Q: What does r2SCAN meta-GGA give for MnSbSe2I (C2/m) (spins alternating (001) planes) (remark: doubtful: it includes the strain energy of another functional's geometry)?
A: The energy relative to the ferromagnetic start is -17.97 meV per Mn atom.

Task: estimate the LDA+U result for Sr2Mn2O5 (Pbam) (no spin) (remark: doubtful: it includes the strain energy of another functional's geometry).
Answer: energy relative to the ferromagnetic start 3091 meV per Mn atom

Q: What does PW91 give for D023 MnPd3 (I4/mmm) (spins alternating (001) planes) (remark: doubtful: it includes the strain energy of another functional's geometry)?
A: The energy relative to the ferromagnetic start is -66.60 meV per Mn atom.

Q: What does SCAN give for half-Heusler MnPdSb (spins alternating (001) planes) (remark: doubtful: it includes the strain energy of another functional's geometry)?
A: The energy relative to the ferromagnetic start is 115.7 meV per Mn atom.

Q: What does RPBE give for MnSnSe3 (R3) (no spin) (remark: doubtful: it includes the strain energy of another functional's geometry)?
A: The energy relative to the ferromagnetic start is 974.9 meV per Mn atom.

Q: What does AM05 give for BaMn2As2 (I4/mmm) (spins alternating (001) planes) (remark: doubtful: it includes the strain energy of another functional's geometry)?
A: The energy relative to the ferromagnetic start is 4.42 meV per Mn atom.

Q: What does DFT (PBEsol) give for CdMn3Te4 (P-3m1) (no spin) (remark: doubtful: it includes the strain energy of another functional's geometry)?
A: The energy relative to the ferromagnetic start is 345.0 meV per Mn atom.

Task: estimate the DFT (PBE) result for Mn2As (P4/nmm) (spins alternating (110) planes) (remark: doubtful: it includes the strain energy of another functional's geometry).
Answer: energy relative to the ferromagnetic start -53.79 meV per Mn atom

Q: What does MS2 give for HfMn6Sn6 (P6/mmm) (spins alternating (10-11) planes) (remark: doubtful: it includes the strain energy of another functional's geometry)?
A: The energy relative to the ferromagnetic start is 167.6 meV per Mn atom.

Q: What does PBE+U give for K3NaMnCl6 (R-3c) (spins alternating (0001) planes) (remark: doubtful: it includes the strain energy of another functional's geometry)?
A: The energy relative to the ferromagnetic start is 0.37 meV per Mn atom.

Q: What does DFT-LDA give for Mn3GaN (Pm-3m) (no spin) (remark: doubtful: it includes the strain energy of another functional's geometry)?
A: The energy relative to the ferromagnetic start is 98.31 meV per Mn atom.

Task: estimate the AM05 result for MnPd2Sb (P4/mmm) (spins alternating (100) planes) (remark: doubtful: it includes the strain energy of another functional's geometry).
Answer: energy relative to the ferromagnetic start -50.20 meV per Mn atom

Task: estimate the DFT (PBE) result for Mn2P (P-62m) (no spin) (remark: doubtful: it includes the strain energy of another functional's geometry).
Answer: energy relative to the ferromagnetic start 147.8 meV per Mn atom

Task: estimate the DFT (PBEsol) result for BaMnS3 (P63/mmc) (spins alternating (0001) planes) (remark: doubtful: it includes the strain energy of another functional's geometry).
Answer: energy relative to the ferromagnetic start -58.11 meV per Mn atom

Task: estimate the TPSS result for La2Mn2O3Se2 (I4/mmm) (no spin) (remark: doubtful: it includes the strain energy of another functional's geometry).
Answer: energy relative to the ferromagnetic start 1102 meV per Mn atom

Q: What does vdW-DF-cx give for MnSiN2 (Pna21) (spins alternating (001) planes) (remark: doubtful: it includes the strain energy of another functional's geometry)?
A: The energy relative to the ferromagnetic start is -231.0 meV per Mn atom.

Task: estimate the DFT (PBE) result for MnCdTe2 (R3m) (spins alternating (0001) planes) (remark: doubtful: it includes the strain energy of another functional's geometry).
Answer: energy relative to the ferromagnetic start -7.79 meV per Mn atom

Task: estimate the DFT (PBE) result for hollandite-type MnO2 (no spin).
Answer: energy relative to the ferromagnetic start 824.5 meV per Mn atom

Q: What does PW91 give for antiperovskite Mn3ZnC (Pm-3m) (spins alternating (111) planes) (remark: doubtful: it includes the strain energy of another functional's geometry)?
A: The energy relative to the ferromagnetic start is 47.82 meV per Mn atom.

Q: What does r2SCAN meta-GGA give for YMn2Ge2C (P4/mmm) (spins alternating (110) planes) (remark: doubtful: it includes the strain energy of another functional's geometry)?
A: The energy relative to the ferromagnetic start is -67.74 meV per Mn atom.

Q: What does r2SCAN meta-GGA give for MgPtMnO4 (Imma) (no spin) (remark: doubtful: it includes the strain energy of another functional's geometry)?
A: The energy relative to the ferromagnetic start is 2047 meV per Mn atom.

Q: What does AM05 give for MnSe (F-43m) (spins alternating (001) planes) (remark: doubtful: it includes the strain energy of another functional's geometry)?
A: The energy relative to the ferromagnetic start is -305.8 meV per Mn atom.

Q: What does PW91 give for Mn6InSb (P-6m2) (spins alternating (0001) planes) (remark: doubtful: it includes the strain energy of another functional's geometry)?
A: The energy relative to the ferromagnetic start is -38.70 meV per Mn atom.

Q: What does DFT (PBEsol) give for Mn2GaSi (Pmn21) (spins alternating (100) planes) (remark: doubtful: it includes the strain energy of another functional's geometry)?
A: The energy relative to the ferromagnetic start is 58.37 meV per Mn atom.

Q: What does DFT (PBE) give for MnS2 (Fd-3m) (no spin) (remark: doubtful: it includes the strain energy of another functional's geometry)?
A: The energy relative to the ferromagnetic start is 896.8 meV per Mn atom.

Task: estimate the PBE+U result for Mn2OS (R-3m) (no spin) (remark: doubtful: it includes the strain energy of another functional's geometry).
Answer: energy relative to the ferromagnetic start 4080 meV per Mn atom

Q: What does DFT (PBEsol) give for CaMnN2 (P63/mmc) (spins alternating (10-10) planes) (remark: doubtful: it includes the strain energy of another functional's geometry)?
A: The energy relative to the ferromagnetic start is -14.00 meV per Mn atom.

Task: estimate the DFT (PBE) result for Lu3Mn3Ga2Si (P-6) (no spin) (remark: doubtful: it includes the strain energy of another functional's geometry).
Answer: energy relative to the ferromagnetic start 473.5 meV per Mn atom

Q: What does DFT (PBE) give for α-MnSO4 (no spin) (remark: doubtful: it includes the strain energy of another functional's geometry)?
A: The energy relative to the ferromagnetic start is 2872 meV per Mn atom.

Q: What does DFT (PBE) give for orthorhombic perovskite CaMnO3 (no spin)?
A: The energy relative to the ferromagnetic start is 1042 meV per Mn atom.

Task: estimate the AM05 result for ordered Mn2In0.5Al0.5B2 (Cmmm) (spins alternating (001) planes) (remark: doubtful: it includes the strain energy of another functional's geometry).
Answer: energy relative to the ferromagnetic start -5.85 meV per Mn atom

Task: estimate the WC result for CaMn2Pb2 (I4/mmm) (spins alternating (001) planes) (remark: doubtful: it includes the strain energy of another functional's geometry).
Answer: energy relative to the ferromagnetic start -22.43 meV per Mn atom